DFT results

At the DFT-LDA level, Si at the In position (Si$_\text{In}$) (8-fold site) in Ca3 In3 Zn8 in C2/m (site fraction 1/6) shows a density of states within about 0.4 eV of the Fermi energy of 0.392 states/eV per atom.

At the GAM level, a Ba1 Mg2 S3(010) slab in Immm (10.3 Å thick) shows a theoretical min. direct gap of 2.339 eV.

According to DFT (PBEsol), a Co1 Fe1 Mn2(100) slab in I4/mmm (5.2 Å thick) (remark: doubtful) has a density of states within about 0.2 eV of the Fermi energy of 1.183 states/eV per atom, a degree of spin polarisation around E$_{F}$ of -23.12 % and a largest single-site spin moment (m$_{max}$) of 2.721 μB.

According to DFT-LDA, a neutral Nb-on-V antisite in HfNb2VN4 in P3m1 (32-atom cell) has a density of states within about 0.4 eV of the Fermi energy of 0.301 states/eV per atom.

According to DFT-LDA, As at the Si position (As$_\text{Si}$) in Ca1 Co2 Ge1 Si1 in I4mm (site fraction 1/5) has a density of states within about 0.4 eV of the Fermi energy of 0.578 states/eV per atom.

At the DFT-LDA level, Ni4 Ti1 in I4/m shows a theoretical band gap E$_{g}$ of 0.00 eV.

According to GAM, Sb4 Sc5 Te1 in I4/m (remark: doubtful: it includes the strain energy of another functional's geometry) has a formation energy per atom of -0.45 eV per atom.

At the DFT (r2SCAN) level, a Fe4 Ni3 Pt1(11$\bar{2}$0) slab in R3m (5.1 Å thick) shows a vacuum work function of 4.31 eV.

According to r2SCAN+D4, the (11-20) surface of In5N3As2 in R-3m (6.9 Å film) has a vacuum work function of 4.62 eV.

At the hybrid DFT (HSE06) level, a neutral Nb vacancy (V$_\text{Nb}$) in Nb1 Si2 Ti2 in P4/mbm (relative to the pure elements, supercell of 30 atoms) (remark: doubtful: it includes the strain energy of another functional's geometry) shows a defect formation energy of 4.10 eV.

According to PBEsol+DMFT, Al at the In position (Al$_\text{In}$) in In1 N1 Ni3 in Pm$\bar{3}$m (site fraction 1/8) has a maximum long-time d-shell magnetic moment in the paramagnetic phase of 0.050 μB and a max. instantaneous d moment of 1.020 μB.

According to DFT (r2SCAN), a neutral Ti antisite on the Au site (Ti$_\text{Au}$) in Au1 Pt1 Ti6 in Pm$\bar{3}$ (supercell size: 32 atoms) has a mean radial displacement of the defect's first coordination shell (positive outward) of 0.014 angstrom and a largest host-atom relaxation distance of 0.030 angstrom.

At the DFT (PBEsol) level, the (100) surface of RuAsSe in P21/c (11.2 Å film) shows an electron affinity χ of 4.76 eV.

At the optB86b-vdW level, a two-dimensional crystal of Ge1 In1 Te1 in R$\bar{3}$m (2 monolayers) (remark: doubtful) shows a vacuum work function of 5.01 eV.

According to hybrid DFT (HSE06), Pb2CoTeO6 in C2/m has a length of lattice vector a of 9.731 angstrom, a b of 5.664 angstrom and a lattice parameter c of 5.771 angstrom.

At the MACE-MPA-0 (machine-learned potential) level, ordered MgTe$_{0.5}$Se$_{0.5}$ in P4/mmm shows a V/N of 23.8 Å^3/atom.

According to DFT (r2SCAN), a Nb1 O4 V1(001) slab in I4$_{1}$/a (12.6 Å thick) has an electron affinity χ of 4.68 eV.

According to hybrid DFT (HSE06), the (101) surface of ZrW4Mo5 in P4/mmm (6.2 Å film) (remark: doubtful: it includes the strain energy of another functional's geometry) has an E$_{surf}$ of 3.62 J/m2.

According to sX-LDA, a Ba2 Bi2 Ge1(010) slab in C2/m (6.9 Å thick) has an electron affinity χ of 2.99 eV.

At the MACE-MPA-0 (machine-learned potential) level, an In1 Sn1 Zr1(001) slab in Cmcm (6.2 Å thick) shows an E$_{surf}$ of 1.01 J/m2.

According to DFT (r2SCAN), a neutral Cu vacancy (V$_\text{Cu}$) (site 3 of 3) in ordered Ta$_{0.5}$Nb$_{0.5}$CuAl in Amm2 (relative to the pure elements, supercell of 36 atoms) has a defect formation energy of 1.95 eV.

According to HISS, Ni at the Al position (Ni$_\text{Al}$) in Ag1 Al1 Se4 Zn2 in I$\bar{4}$2m (site fraction 1/5) has a theoretical largest E$_{g}$ near the Fermi energy of 1.129 eV, a theoretical ε(lowest unoccupied) − ε(highest occupied) of 1.129 eV, a net spin magnetization integrated over the cell of 3 μB and a largest single-site spin moment (m$_{max}$) of 1.585 μB.

According to DFT (PBEsol), Sb at the Cu position (Sb$_\text{Cu}$) in rhombohedral perovskite LaCuO$_{3}$ (site fraction 1/8) has a density of states within about 0.4 eV of the Fermi energy of 0.284 states/eV per atom.

At the DFT (PBEsol) level, neutral He in an interstitial position (He$_\text{i}$) in Cl6 Nb1 Rb2 in Fm$\bar{3}$m (supercell size: 36 atoms) shows a density of states within about 0.4 eV of the Fermi energy of 0.748 states/eV per atom.

According to DFT (r2SCAN), an In3 La2 Te6 Y1(010) slab in C2/m (13.3 Å thick) has a theoretical min. direct gap of 1.044 eV.

According to DFT (r2SCAN), Nb at the Ge position (Nb$_\text{Ge}$) in L12 Ni$_{3}$Ge (site fraction 1/8) has a substitution energy of 0.08 eV.

At the DFT (r2SCAN) level, Al4 As4 Ga3 N3 in Imm2 shows a formation energy per atom of -0.46 eV per atom.

At the DFT (PBEsol) level, Si at the Ga position (Si$_\text{Ga}$) in Fe2 Ga1 Ni1 in I4/mmm (site fraction 1/9) shows a length of lattice vector a of 3.468 angstrom, a lattice parameter c of 7.492 angstrom, an average nearest-neighbor distance at the 12-coordinate dopant site of 2.490 angstrom and a relative change in volume per atom of -0.589 %.

At the DFT-LDA level, Pb at the Zn position (Pb$_\text{Zn}$) in B3 ZnO (dopant: Pb, 6.25%) shows a theoretical largest E$_{g}$ near the Fermi energy of 1.259 eV and a theoretical ε(lowest unoccupied) − ε(highest occupied) of 1.259 eV. In the lab, undoped ZnO (zinc blende, F-43m) shows a band gap of 3.27 eV.

At the BEEF-vdW level, Gd substituting for Hf in cotunnite HfO2 in Pnma (1 in 8) (remark: doubtful) shows a net spin magnetization integrated over the cell of 6.481 μB and a largest single-site spin moment (m$_{max}$) of 6.743 μB.

At the DFT (PBEsol) level, an Al4 Co2 Ni1 Rh1(10$\bar{1}$0) slab in R$\bar{3}$m (3.5 Å thick) shows an E$_{surf}$ of 2.48 J/m2.

According to DFT (PBEsol), a Ni3 Si4(001) slab in C2/m (13.5 Å thick) has a theoretical band gap E$_{g}$ of 0.00 eV.